crystal & case & method & remark & result \\
\hline
amorphous mixed oxide of indium, gallium and zinc in the atomic proportions 2:1:1 & O atom (bonded to 1 Ga and 2 Zn; to 1 Ga and 3 Zn without the defect; 3.34 Å from the defect) at an O vacancy (charge +2; the missing O was bonded to 1 In, 2 Ga and 1 Zn; nearest metals Ga at 2.1 Å, Ga at 2.3 Å, In at 2.7 Å, Ga at 3.0 Å and Zn at 3.0 Å) & LAK on r2SCAN geometries & such values missed their lab check; a learned potential made the glass; includes a lasting rearrangement of the glass & ¹⁷O quadrupole coupling constant (C_Q) 5.12 MHz \\
amorphous In-Ga-Zn oxide (In:Ga:Zn = 3:2:1) & Ga atom (bonded to 4 O; 2.39 Å from the defect) at an O vacancy holding two H (charge +2; as one H on metal and a hydroxyl; the missing O was bonded to 2 In, 1 Ga and 1 Zn; nearest metals Zn at 1.8 Å, Ga at 1.9 Å, In at 2.8 Å, In at 2.8 Å and In at 3.2 Å) & LAK on r2SCAN geometries & such values missed their lab check; a learned potential made the glass & ⁷¹Ga C_Q -7.9 MHz \\